| Crystal | Space group | System | Functional | Remark | net unpaired spin on all oxygen atoms combined [electrons] | net unpaired spin on all silicon atoms combined [electrons] | net unpaired spin on all zirconium atoms combined [electrons] |
|---|---|---|---|---|---|---|---|
| monoclinic ZrO2 | P21/c | Si on Zr's site next to Si on Zr's site, charge -1, spin 1/2, about C1 symmetry | PBEsol on HSE06 geometries | this charge is never the stable one | 0.32 | 0.01 | 0.66 |